First-principles data

Li2MgSnS4(010) (Pmn21) by r2SCAN+rVV10 -> surface energy 0.34 J/m²
TlCu15Zn8Ge8S32 (P-4), (110) surface by DFT (r2SCAN) (remark: may be polar) -> surface energy 0.48 J/m²
ThAu2Al2(103) (P4/nmm) by DFT (r2SCAN) -> surface energy 1.43 J/m²
stannite Cu2HgGeTe4(112) by DFT (r2SCAN) -> surface energy 0.36 J/m²